Computed values

Q: What does r2SCAN+rVV10 give for the etch step (*Cl)2(*O)2AlCl → the surface without it + AlCl3(g) (AlCl3 leaving; once the site has reacted with 3 HCl) on bare α-Al₂O₃(1-102) slab (simulation cell of 1.22 nm²) (remark: the saddle covers only part of the step)?
A: The Al-O distance at the transition state (a bond that the reaction breaks, shorter of two) is 1.74 Å, the Al-O distance at the transition state (a bond that the reaction breaks, longer of two) is 3.00 Å, the Cl-Al distance at the transition state (a bond that the reaction breaks, shorter of two) is 2.41 Å and the Cl-Al distance at the transition state (a bond that the reaction breaks, longer of two) is 3.16 Å.